Simulation summary

* TeV7 [Pm-3, #200]: DFT (r2SCAN) bulk modulus 182 GPa
* Bi2CaO4 [C2/m, #12]: r²SCAN+rVV10 energy of formation -1.9 eV/atom
* BaCNNb [P4/nmm, #129]: DFT (r2SCAN) shear modulus 39 GPa, Young's modulus 104 GPa
* F6PdZn(01-12) slab [R-3, #148]: r²SCAN+rVV10 semilocal ionisation energy 9.67 eV, semilocal electron affinity 7.47 eV
* Ag8Be5Ge4Li2S20Si [I-4, #82], Ga(Ge) center: the study of a defect (r²SCAN, against HSE06's band edges) defect's formation energy in mid-gap, under the growth that favours it 0.05 eV
* Al2GeO5 [Pnma, #62]: DFT (r2SCAN) bulk modulus 162 GPa
* BNbW2 [Cmcm, #63]: DFT-PBEsol density 14.56 g/cm³, energy above competing phases 13 meV/atom, states at Fermi level 0.31 per eV per atom
* K4OSn(110) slab [F-43m, #216]: DFT (r2SCAN) surface energy 0.2 J/m2
* CoGaGe3Ni3 [R3, #146]: DFT (r2SCAN) net moment 0.0 μB/atom
* Mg2N3Re [C2/m, #12]: DFT (r2SCAN) shear modulus 145 GPa, Young's modulus 351 GPa
* Co9Ti3Si16B2O50 [Cm]: r²SCAN+U+rVV10 (remark: the magnetic order is undecided) largest atomic moment 2.60 μB, magnetisation 0.30 T
* AlLi3Sb2 [Cmce, #64]: r²SCAN+rVV10 bulk modulus 35 GPa
* Ga6Mg4Se13 [I-43m, #217]: r²SCAN+rVV10 density 3.90 g/cm³, energy above competing phases 142 meV/atom, cohesive energy 3.46 eV/atom
* AlCaGaN4Si [P3_1, #144]: DFT (r2SCAN) energy of formation -1.2 eV/atom
* Ag2HgSSe3Si [Cm, #8]: hybrid DFT (HSE06) computed least direct gap 1.28 eV, computed band gap with spin-orbit coupling 1.20 eV
* Al2AsLiS2 [Cmc2_1, #36]: hybrid DFT (HSE06) computed band gap 2.8 eV
* Ca2SnSrTe4 [Fmm2, #42]: DFT (r2SCAN) shear modulus 22 GPa, Young's modulus 55 GPa
* KBe6I13 [R-3]: hybrid DFT (HSE06) computed least direct gap 3.59 eV
* Cd16Ge15N32Pb [P1, #1]: r²SCANh volume 13 Å³/atom
* Mg2O7V2 [P2_1/c, #14]: DFT (r2SCAN) density 3.29 g/cm³, energy above competing phases 24 meV/atom, cohesive energy 5.73 eV/atom; vs experiment: Mg2O7V2 (phase not stated): density 3.1 g/cm³ (298 K)
* Bi7RuO8(NO3)8 [P2], (100) surface: r²SCAN+rVV10 (remark: perhaps lowered by a distortion) surface energy 0.5 J/m2
* GdH6K2Li [Fm-3m, #225]: hybrid DFT (HSE06) computed least direct gap 3.75 eV, computed band gap with spin-orbit coupling 3.08 eV
* Ta3Ru8Al3Sn2 [R-3m], (11-20) surface: r²SCAN+rVV10 work function 4.7 eV
* LaN5Zr3 [P2/m, #10]: DFT (r2SCAN) energy of formation -1.7 eV/atom
* Hf5In2H4 [I4/mmm]: DFT (r2SCAN) net moment 0.0 μB/atom
* Bi5Ir2O12 [C2/m, #12]: DFT (r2SCAN) volume 14 Å³/atom
* CsLaO2 [P63/mmc]: hybrid DFT (HSE06) computed least direct gap 4.33 eV
* Ag2Te3O8 [P212121]: DFT (r2SCAN) bulk modulus 33 GPa
* Rh2O3 [R-3c]: r²SCAN+rVV10 energy of formation -0.9 eV/atom; vs experiment: Rh2O3 (phase not stated): formation enthalpy -383 kJ/mol, or -0.7939 eV/atom (298 K)
* YWO4 [P-1]: DFT (r2SCAN) shear modulus 57 GPa, Young's modulus 143 GPa
* CoLaO3 [Pnma, #62]: r²SCAN+U density 6.85 g/cm³; vs experiment: CoLaO3 (perovskite, R-3c): density 7.3 g/cm³ (from unit-cell volume)
* FO15Pt7Y [R3, #146]: B3LYP volume 11 Å³/atom